First-principles data

crystal & symmetry & system & theory & remark & maximum zone-center phonon frequency (no LO-TO splitting) [cm-1] \\
\hline
TaFePtPd & I-4m2 & -1% biaxial strain in the (001) plane & EAM (force field) & doubtful: it relaxed to a cell whose proportions differ from the given one's by over 8%; without LO-TO splitting & 216 \\
K₂PbHfTe₄ & P2/m & at 0.5 gigapascals & HSE06 & without LO-TO splitting & 150 \\